First-principles data

compound & space group & case & functional & volume [Å^3/atom] \\
\hline
Pb2ZrTiO6 & P4mm & -1% uniaxial strain along [110] & PBE & 14.3 \\